Simulation summary

When (dimethylamino)trimethylsilane adsorbed on amorphous SiO2 surface bearing 4.1 OH groups per nm² (A = 1.45 nm² per cell) is calculated with r2SCAN+rVV10 (remark: one patch of a glass that a learned potential made; the slab has a lower form), the Δμz of the cell on adsorption, with z along the outward normal and positive meaning positive end outward is 0.23 e Å, the ZPE correction to the adsorption energy is 0.04 eV and the harmonic-limit adsorption entropy at 250 °C, 1 bar is -198 J/(mol K).